| Formula | Space group | Case | Theory | Remark | Result |
|---|---|---|---|---|---|
| MoW5 | Cmmm, orthorhombic | uniaxial strain ε = -3% along [100] | DFT-PBEsol | doubtful: the k-mesh, or the interpolation on it, may be too coarse | near-Fermi-level density of states (DOS, window half-width ≈ 0.2 eV) 0.520 states/eV per atom |
| HfTaC2 | P-3m1, trigonal | - | DFT (LDA) | - | near-Fermi-level density of states (DOS, window half-width ≈ 0.2 eV) 0.293 states/eV per atom; average vF 5.875 10⁵ m/s |
| Zr3CN | R-3, rhombohedral | -1% biaxial strain parallel to (0001) | PW91 | - | near-Fermi-level density of states (DOS, window half-width ≈ 0.2 eV) 0.717 states/eV per atom |
| Ni6SbS2 | I4mm, tetragonal | - | DFT-PBE | - | near-Fermi-level density of states (DOS, window half-width ≈ 0.2 eV) 0.906 states/eV per atom |
| SrPd2Ge2 | I4/mmm | at 8 GPa | DFT-r2SCAN | - | near-Fermi-level density of states (DOS, window half-width ≈ 0.2 eV) 0.540 states/eV per atom |
| TiZrHfN3 | P3m1, trigonal | - | DFT (LDA) | - | near-Fermi-level density of states (DOS, window half-width ≈ 0.2 eV) 0.346 states/eV per atom |
| HfAl | P-6m2 | - | DFT-PBE | - | near-Fermi-level density of states (DOS, window half-width ≈ 0.2 eV) 1.091 states/eV per atom; average vF 3.782 10⁵ m/s |
| PtSi | P213 | - | rSCAN | - | near-Fermi-level density of states (DOS, window half-width ≈ 0.2 eV) 0.204 states/eV per atom |
| Cu3Pt | C2/m, monoclinic | -0.75% biaxial strain parallel to (100) | PBEsol+SOC | - | near-Fermi-level density of states (DOS, window half-width ≈ 0.2 eV) 0.397 states/eV per atom; average vF 5.859 10⁵ m/s |
| IrOsSe4 | P2/m, monoclinic | - | rVV10 | - | near-Fermi-level density of states (DOS, window half-width ≈ 0.2 eV) 0.996 states/eV per atom |
| ZrMoS4 | Cmmm, orthorhombic | under 1 GPa pressure | DFT-r2SCAN | - | near-Fermi-level density of states (DOS, window half-width ≈ 0.2 eV) 0.747 states/eV per atom |
| AlPN2 | Pmma, orthorhombic | - | rev-vdW-DF2 | - | near-Fermi-level density of states (DOS, window half-width ≈ 0.2 eV) 0.265 states/eV per atom |
| AlZr | P4/mmm, tetragonal | uniaxial strain ε = +1.6% along [001] | vdW-DF-C09 | - | near-Fermi-level density of states (DOS, window half-width ≈ 0.2 eV) 0.757 states/eV per atom; average vF 4.884 10⁵ m/s; energy difference ΔE with respect to the unstrained lattice 1.352 meV atom⁻¹; stress along the uniaxial loading direction (positive for tension) 1.373 GPa |
| NbZr3Si4 | Pmmm | on the lattice of NbTi3Si4 | DFT-r2SCAN | - | near-Fermi-level density of states (DOS, window half-width ≈ 0.2 eV) 0.476 states/eV per atom |
| GaSb | Cmcm, orthorhombic | under 2 GPa pressure | SCAN | - | near-Fermi-level density of states (DOS, window half-width ≈ 0.2 eV) 0.380 states/eV per atom; average vF 9.636 10⁵ m/s |
| Nb3TaC2N2 | Cm, monoclinic | +2% strain along the [010] axis, no transverse cell relaxation | DFT (LDA) | - | near-Fermi-level density of states (DOS, window half-width ≈ 0.2 eV) 0.429 states/eV per atom; energy difference ΔE with respect to the unstrained lattice 5.122 meV atom⁻¹; stress along the uniaxial loading direction (positive for tension) 6.722 GPa |
| In3Ge2 | R-3m, rhombohedral | - | LDA (VWN) | - | near-Fermi-level density of states (DOS, window half-width ≈ 0.2 eV) 0.488 states/eV per atom |
| Nb2TaSrC6 | Cm, monoclinic | -1.2% biaxial strain parallel to (010) | DFT-PBE | - | near-Fermi-level density of states (DOS, window half-width ≈ 0.2 eV) 0.388 states/eV per atom; energy difference ΔE with respect to the unstrained lattice 2.638 meV atom⁻¹; average in-plane normal stress (+ tensile, − compressive) -2.724 GPa |
| HfVSi2 | Pmmm, orthorhombic | lattice fixed to that of VTiSi2 | DFT (LDA) | - | near-Fermi-level density of states (DOS, window half-width ≈ 0.2 eV) 0.597 states/eV per atom; average vF 4.361 10⁵ m/s |
| ZrTi2N3 | I4/mmm | +2% biaxial strain in the (001) plane | DFT-r2SCAN | - | near-Fermi-level density of states (DOS, window half-width ≈ 0.2 eV) 0.400 states/eV per atom; energy difference ΔE with respect to the unstrained lattice 15.72 meV atom⁻¹; average in-plane normal stress (+ tensile, − compressive) 11.42 GPa |
| FeY2BaO5 | Immm, orthorhombic | - | DFT-PBEsol | - | near-Fermi-level density of states (DOS, window half-width ≈ 0.2 eV) 0.368 states/eV per atom; degree of spin polarisation around EF -74.59 %; largest on-site spin moment 2.775 μ_B |
| SnRuZrMg | F-43m, cubic | - | DFT-PBE | - | near-Fermi-level density of states (DOS, window half-width ≈ 0.2 eV) 0.450 states/eV per atom; average vF 3.386 10⁵ m/s |
| VHfN2 | Imm2, orthorhombic | lattice fixed to that of NbVN2 | DFT-PBEsol | - | near-Fermi-level density of states (DOS, window half-width ≈ 0.2 eV) 0.614 states/eV per atom; average vF 2.192 10⁵ m/s; degree of spin polarisation around EF -7.19 %; largest on-site spin moment 0.249 μ_B |
| NiGe | P63/mmc | - | DFT-r2SCAN | - | near-Fermi-level density of states (DOS, window half-width ≈ 0.2 eV) 0.459 states/eV per atom; average vF 7.348 10⁵ m/s; polycrystalline shear modulus in the Voigt-Reuss-Hill approximation 56.28 GPa; Hill-averaged Young's modulus 150.6 GPa; relative total energy (Pnma phase taken as zero) 29.13 meV atom⁻¹; Hill-averaged Poisson ratio 0.338 |